rhombohedral NaSc3S4 (R-3m, No. 166) | r²SCAN+rVV10 | minimum plasma energy over polarizations 0.38 eV | ratio of the two largest principal plasma energies (smaller/larger) 1 | flat-surface absorptance averaged over the solar spectrum 52 % | T_vis (daylight, 10 nm thick film) 88 % | quasi-static Q_LSPR (−ε1/ε2) at 633 nm 0.00 | optical reflectivity at a wavelength of 633 nm 18 %
cubic Y2RhAg (Fm-3m, No. 225), wavelength: 633, thickness: 10 | GGA-PBEsol | minimum plasma energy over polarizations 5.41 eV | ratio of the two largest principal plasma energies (smaller/larger) 1 | optical reflectivity at a wavelength of 633 nm 41 % | quasi-static Q_LSPR (−ε1/ε2) at 633 nm 0.00 | color coordinate L* 73 | color coordinate a* -6
orthorhombic Ge4NbWN8 (Pmma, No. 51) | r²SCAN | minimum plasma energy over polarizations 0.10 eV | ratio of the two largest principal plasma energies (smaller/larger) 0.90 | flat-surface absorptance averaged over the solar spectrum 76 % | T_vis (daylight, 200 nm thick film) 22 % | quasi-static Q_LSPR (−ε1/ε2) at 555 nm 0.00 | optical reflectivity at a wavelength of 555 nm 22 %
orthorhombic LiMg4Cu4Ge4 (Pmm2, No. 25) | r²SCAN+rVV10 | minimum plasma energy over polarizations 3.43 eV | ratio of the two largest principal plasma energies (smaller/larger) 0.99 | flat-surface absorptance averaged over the solar spectrum 43 %
trigonal Ti6Ge2N9 (P-3m1, No. 164) | r²SCAN | minimum plasma energy over polarizations 0.11 eV | ratio of the two largest principal plasma energies (smaller/larger) 1 | flat-surface absorptance averaged over the solar spectrum 41 % | T_vis (daylight, 10 nm thick film) 80 % | quasi-static Q_LSPR (−ε1/ε2) at 800 nm 4.02 | optical reflectivity at a wavelength of 800 nm 86 %
rhombohedral Na12HfO6 (R-3, No. 148) | r²SCAN | minimum plasma energy over polarizations 1.45 eV | ratio of the two largest principal plasma energies (smaller/larger) 1 | flat-surface absorptance averaged over the solar spectrum 72 % | T_vis (daylight, 10 nm thick film) 73 % | quasi-static Q_LSPR (−ε1/ε2) at 633 nm 0.00 | optical reflectivity at a wavelength of 633 nm 13 %
rhombohedral CuZnSe2 (R3m, No. 160) | r²SCAN | minimum plasma energy over polarizations 1.54 eV | ratio of the two largest principal plasma energies (smaller/larger) 1 | flat-surface absorptance averaged over the solar spectrum 58 % | T_vis (daylight, 10 nm thick film) 91 % | quasi-static Q_LSPR (−ε1/ε2) at 633 nm 0.42 | optical reflectivity at a wavelength of 633 nm 27 %
orthorhombic MgHf2N3 (Immm, No. 71) | r²SCAN | minimum plasma energy over polarizations 4.58 eV | ratio of the two largest principal plasma energies (smaller/larger) 0.88 | flat-surface absorptance averaged over the solar spectrum 44 % | T_vis (daylight, 200 nm thick film) 3 % | quasi-static Q_LSPR (−ε1/ε2) at 555 nm 0.00 | optical reflectivity at a wavelength of 555 nm 35 %
SrNiH3 (P63/mmc) | r²SCAN | minimum plasma energy over polarizations 2.45 eV | ratio of the two largest principal plasma energies (smaller/larger) 0.61 | flat-surface absorptance averaged over the solar spectrum 56 % | T_vis (daylight, 10 nm thick film) 69 % | quasi-static Q_LSPR (−ε1/ε2) at 633 nm 0.00 | optical reflectivity at a wavelength of 633 nm 13 %
tetragonal Li5ZnSi2 (I-42d, No. 122) | r²SCAN | minimum plasma energy over polarizations 4.68 eV | ratio of the two largest principal plasma energies (smaller/larger) 0.95 | flat-surface absorptance averaged over the solar spectrum 48 % | T_vis (daylight, 10 nm thick film) 66 % | quasi-static Q_LSPR (−ε1/ε2) at 633 nm 0.00 | optical reflectivity at a wavelength of 633 nm 16 %
tetragonal Ba6SrBi3F8 (P4/mmm, No. 123), wavelength: 633, thickness: 10 | GGA-PBEsol | minimum plasma energy over polarizations 0.04 eV | ratio of the two largest principal plasma energies (smaller/larger) 1 | energy width ΔE of the transparent range above the lowest plasmon resonance 1.11 eV | optical reflectivity at a wavelength of 633 nm 28 % | quasi-static Q_LSPR (−ε1/ε2) at 633 nm 0.00 | color coordinate L* 39
cubic LiHf3N4 (Pm-3m, No. 221) | r²SCAN | minimum plasma energy over polarizations 5.38 eV | ratio of the two largest principal plasma energies (smaller/larger) 1 | flat-surface absorptance averaged over the solar spectrum 46 % | T_vis (daylight, 10 nm thick film) 91 % | quasi-static Q_LSPR (−ε1/ε2) at 633 nm 0.00 | optical reflectivity at a wavelength of 633 nm 3 %
trigonal Cu2SCl (P-3m1, No. 164) | r²SCAN | minimum plasma energy over polarizations 0.37 eV | ratio of the two largest principal plasma energies (smaller/larger) 1 | flat-surface absorptance averaged over the solar spectrum 59 % | T_vis (daylight, 200 nm thick film) 13 % | quasi-static Q_LSPR (−ε1/ε2) at 555 nm 0.00 | optical reflectivity at a wavelength of 555 nm 6 %
tetragonal HfZrCu (I4mm, No. 107), wavelength: 633, thickness: 10 | r²SCAN | minimum plasma energy over polarizations 3.06 eV | ratio of the two largest principal plasma energies (smaller/larger) 1 | optical reflectivity at a wavelength of 633 nm 54 % | quasi-static Q_LSPR (−ε1/ε2) at 633 nm 0.00 | color coordinate L* 78 | color coordinate a* 3
rhombohedral CaTi3N4 (R-3m, No. 166), wavelength: 555, thickness: 200 | GGA-PBEsol | minimum plasma energy over polarizations 3.43 eV | ratio of the two largest principal plasma energies (smaller/larger) 1 | optical reflectivity at a wavelength of 555 nm 19 % | quasi-static Q_LSPR (−ε1/ε2) at 555 nm 0.00 | color coordinate L* 52 | color coordinate a* 3
Y4BiO4Te (P4/mmm) | r²SCAN | minimum plasma energy over polarizations 0.01 eV | ratio of the two largest principal plasma energies (smaller/larger) 1 | flat-surface absorptance averaged over the solar spectrum 63 % | T_vis (daylight, 10 nm thick film) 92 % | quasi-static Q_LSPR (−ε1/ε2) at 633 nm 0.00 | optical reflectivity at a wavelength of 633 nm 10 %